Task: estimate the r2SCAN+rVV10 result for Y2SnAs (space group R-3m).
Answer: 4d-projected electron count per Y site in the occupied bands 2.0, 5s-projected electron count per Sn site in the occupied bands 1.4, EF-referenced center of mass of the occupied Sn 5s partial DOS -7.14 eV, 5p-projected electron count per Sn site in the occupied bands 2.9, EF-referenced center of mass of the occupied Sn 5p partial DOS -1.70 eV and 4s-projected electron count per As site in the occupied bands 1.5

Q: What does r2SCAN+U shifted to the HSE06 gap give for BeGaVO4 (space group Cmcm)?
A: The index of refraction for a-polarized light (589 nm) is 1.91, the nb(589 nm) is 2.07 and the nc(589 nm) is 1.98.

Q: What does DFT-r2SCAN give for Pd3Zn (space group Pm-3m)?
A: The bare Drude plasma energy is 6.20 eV, the −ε′/ε″ (633 nm) is 0.46, the solar absorptance of an opaque sample is 30 %, the luminous transmittance T_lum for a 10 nm thin film is 25 % and the mean interband ε″ (800–2500 nm) is 36.

Task: estimate the DFT-r2SCAN result for BaMoO3(SeO3) (space group P21/c).
Answer: electron effective mass along b 2.1 m₀, conduction-band effective mass 35° off the bc-plane normal 3.9 m₀ and electron m* at 35° relative to the c axis 6.8 m₀

Task: estimate the r2SCAN+rVV10 result for Rb3Sc3SnSe8 (space group R-3m).
Answer: computed direct band gap 0.16 eV and computed Eg^SOC 0.00 eV

Task: estimate the DFT-r2SCAN result for V3Ni5 (space group Cmmm).
Answer: ρλ along the worst axis 23.1 ×10⁻¹⁶ Ω m²

Task: estimate the DFT-r2SCAN result for Lu2ZrO5 (space group Cmcm).
Answer: hole effective mass along the c axis 1.4 m₀, hole effective mass along the b axis 2.5 m₀ and effective mass of holes in the a direction 2.6 m₀

Q: What does DFT-r2SCAN give for LuB2C (space group Pbam)?
A: The shear modulus G is 161 GPa, the Young's modulus is 378 GPa, the Poisson ratio is 0.18, the density ρ is 8.59 g/cc, the bulk modulus of elasticity is 186 GPa and the universal anisotropy is 0.38.

Task: estimate the r2SCAN+rVV10 result for RbTlZnI4 (space group P21/m).
Answer: electric field gradient Vzz at Rb -2.43 ×10²¹ V/m², electric field gradient asymmetry η at the rubidium nucleus 0.40, Rb quadrupolar coupling magnitude 7.85 MHz, highest nuclear quadrupole resonance frequency of rubidium 4.03 MHz, electric field gradient Vzz at Tl -3.84 ×10²¹ V/m² and electric field gradient asymmetry η at the thallium nucleus 0.08

Task: estimate the DFT-r2SCAN result for BaCu(SeO3)2 (space group C2/c).
Answer: Pugh ratio (K/G) 2.51, longitudinal acoustic velocity 3.82 km/s, vt 1.95 km/s, vm 2.18 km/s, Debye characteristic temperature 254 K and minimum phonon thermal conductivity 0.66 W/m·K

Q: What does DFT-r2SCAN give for TiZnAl (space group Imma) (remark: metallic, and in good metals electrons carry most of the heat)?
A: The Pugh ratio (K/G) is 1.32, the longitudinal acoustic velocity is 6.85 km/s, the vt is 4.21 km/s, the vm is 4.64 km/s, the Debye characteristic temperature is 558 K and the minimum phonon thermal conductivity is 1.4 W/m·K.

Task: estimate the DFT-r2SCAN result for LaPdAlN (space group P4/nmm) (remark: metallic, and in good metals electrons carry most of the heat).
Answer: Pugh ratio (K/G) 2.34, longitudinal acoustic velocity 5.31 km/s, vt 2.77 km/s, vm 3.10 km/s, Debye characteristic temperature 355 K and minimum phonon thermal conductivity 0.90 W/m·K